DFT results

Task: estimate the DFT-r2SCAN result for C on Si's site next to a vacancy of Si in diamond cubic Si (space group Fd-3m) (charge -2) (remark: such values missed their lab check; the ground state's spin is unsure; one k-point can split like atoms by about 0.3 eV; the frozen core may make Si's shifts 10 to 20% too large).
Answer: Si 2p EB(defective) − EB(pristine), initial state only, single atom, 3rd highest value of 3 kinds of site at 3.9 Å from the defect centre -0.52 eV, initial-state Si 2p core-level shift (ΔBE) from pristine bulk for one atom in the shell 3.9 Å from the defect center, ranked 2nd of the shell's 3 site classes by decreasing value -0.40 eV, Si 2p binding energy shift from the defect-free crystal in the initial-state approximation, for one atom 3.9 Å from the defect centre (highest value of 3 site types at this distance) -0.27 eV, initial-state Si 2p BE shift vs. the perfect crystal (avg. of 2 atoms, 4.1 Å from defect center) -0.68 eV, initial-state Si 2p BE shift vs. the perfect crystal (avg. of 3 atoms, 4.6 Å from defect center) -0.67 eV and initial-state Si 2p core-level binding energy shift relative to the pristine crystal for an atom 5.0 Å from the defect center -0.58 eV

Q: What does RPBE give for the silicon monovacancy on the mixed silicon–titanium termination of FeB-type TiSi(010) (unreconstructed surface) (remark: not checked against measurements; uses lower magnetic states in which it wasn't relaxed; this ideal face wouldn't be stable in equilibrium)?
A: The E_f,eff (300 °C, stoichiometric bulk reference) is 1.30 eV.

Task: estimate the LC-ωPBE-D3(BJ)/SMD//B3LYP-D4 result for the aqueous cleavage of the Si-C bond of SiF-CH2 at a corner of the cage Si4(CH2)6, whose other corners bear H (a cluster model of SiC) by water (associative pathway in pure water, 3 extra explicit H2O) (remark: this method missed its lab check; the change with temperature is unreliable).
Answer: log10(k_Eyring/s⁻¹) per bond at 80 °C in pure water -17.5 and log10(k_Eyring/s⁻¹) per bond at 160 °C in pure water -13.2

Q: What does CCSD(T)//PBE0-D3(BJ) give for the gas-phase reaction SbH2Br → SbH2 + Br?
A: The bond dissociation energy at 298 K (as an enthalpy) is 259.2 kJ mol⁻¹.